Calculated properties

optB88-vdW//rev-vdW-DF2 gives the reaction Mo((CH3)3CN)2(N(CH3)2)2* → Mo((CH3)3CN)2(N(CH3)2)* + N(CH3)2* on Si-terminated tetragonal MoSi2(112) precovered with 4.8 H per nm² (simulation cell of 1.65 nm² in the surface plane) (remark: the same calculation in rev-vdW-DF2 missed its lab check on clean surfaces' barriers) an activation energy from the adsorbed reactant of 0.30 eV, a transition-state energy referenced to the vapour-phase reactant of -2.68 eV and a coverage-induced shift of the transition-state energy from its clean-surface value, both relative to the gas phase of 0.27 eV.
r2SCAN molecular dynamics predicts that one impact of a neutral 15 eV Ar atom on initially bare W(110), after adding 14.2 F per nm² (incident along the normal, aimed at a point 0.1 Å from the middle of the widest gap between the top atoms, on a line that passes 1.92 Å from F 1.6 Å above the top and 1.74 Å from F 1.2 Å above the top, slab at 0 K, depths below the host's highest atom, negative above it) (remark: one trajectory, not a mean) has a projectile's kinetic energy 55.1 fs into the simulation of 3.23 eV, a projectile's kinetic energy 69.2 fs into the simulation of 4.46 eV, a projectile's kinetic energy 82.9 fs into the simulation of 4.95 eV, a projectile's kinetic energy 96.1 fs into the simulation of 5.15 eV and a projectile's kinetic energy 109.1 fs into the simulation of 5.19 eV.
PBE0-D3(BJ)//ωB97X-D3(BJ) gives the reaction Cr(CO)₄(N₂)(g) + e⁻ → Cr(CO)₄⁻(g) + N₂⁺(g) + e⁻ (remark: not checked against measurements) a 0 K thermochemical limit for the reaction of 14.88 eV.
TASK predicts that a C vacancy with added 4 H near the interface of nitrided SiO2 on the polar faces of 4H-SiC (3.8 Å into the 4H-SiC from interface 1, the Si face, (0001), of 4H-SiC against nitrided SiO2) (remark: one site in one model; a metastable level in HSE06; the same calculation in HSE06 missed its lab check) has a (+2/+1) charge transition level above the VBM of 4H-SiC of 1.29 eV.
hybrid DFT (HSE06) predicts that an O vacancy near the interface of orthorhombic HfO2(100) on amorphous SiO2 (3.3 Å into the amorphous SiO2 from interface 2, at a site bonded to 2 Si) (remark: one site in one model; this method missed its lab check) has an ε(+2/0) above the valence band of orthorhombic-phase HfO₂ of 1.53 eV, a (+2/0) defect level below E_C of o-HfO₂ of 4.51 eV, a (+2/0) charge transition level above the a-SiO₂ VBM of 2.00 eV and a conduction band minimum of amorphous SiO₂ minus the (+2/0) charge transition level of 5.47 eV.
RPBE//rev-vdW-DF2 gives the N₂H₄* → NH₂NH* + H* step on an Ru(0001) slab with 3.1 Me-amd per nm² already adsorbed (1.59 nm² cell, Me-amd: N,N'-dimethylacetamidinate) (remark: any barrier to entering the layer is left out) a transition-state energy referenced to the vapour-phase reactant of 1.53 eV.
HISS gives an O vacancy with added H and OH near the interface of HfO2/SiO2 on Si(001) (located 0.1 Å into the amorphous SiO₂ film from interface 1, the upper (001) silicon surface) (remark: one site in one model; a lower structure may be missing; not checked against measurements) an energy of the passivation reaction with H₂ and O₂ molecules as atom reservoirs, Fermi level at the mid-gap of Si, exothermic < 0 of -3.64 eV and a passivation reaction energy (negative if exothermic) from H2O (Fermi level at mid-gap of Si) of -0.88 eV.
DFT (r2SCAN) gives an O atom (bonded to 2 In and 2 Zn at 1.97 to 2.27 Å) in amorphous indium-zinc oxide (1:3 In:Zn) (defect-free, melt-quenched sample 5) (remark: such values missed their lab check; a learned potential made the glass) a C_Q (e²qQ/h) of ¹⁷O of -2.48 MHz and a η_Q of 0.66.
DFT (r2SCAN) predicts that titanium substituting for aluminum (Ti_Al) in Al₃Ni₂ (space group P-3m1, No. 164) (energetically preferred site among the inequivalent ones) has a q_Bader(Ti) of 1.40 e, an atomic magnetic moment of titanium of 0 μB, a trace of the relaxation volume tensor of 3.1 Å3, a shortest titanium-nickel distance of 2.43 Å and a shortest titanium-aluminum distance of 2.90 Å.
harmonic transition-state theory on r2SCAN+rVV10//rev-vdW-DF2 gives hfac* + H₂O* → Hhfac* + OH* on Ir(100) (Hhfac: hexafluoroacetylacetone (enol), hfac: hexafluoroacetylacetonate) (remark: the same calculation in rev-vdW-DF2 missed its lab check on barriers) a log10(k_rev/s⁻¹) at 300 °C, per site at unit coverages of 8.5.
ωB97M-V/C-PCM//B3LYP-D4 with no outer waters gives the aqueous equilibrium [Fe(C6H4O2)2(H2O)2]⁻ + C6H4O2²⁻ ⇌ [Fe(C6H4O2)3]³⁻ + 2 H2O (ligand, in any protonation state: catecholate) (remark: the same calculation in ωB97M-V/SMD missed its lab check) a log10 K_assoc at T = 25 °C of 24.4.
DFT (PBEsol) predicts that SiO₂ (space group P4₂/mnm, No. 136) (rutile structure, uniaxial tensile stress along [110]) (remark: past the first instability in r2SCAN) has a true stress in tension at 20% strain of 32.8 GPa.